{"compound": "MgTiF6", "space_group": "R-3", "method": "evGW0@r²SCAN", "calculated band gap [eV]": 10.04}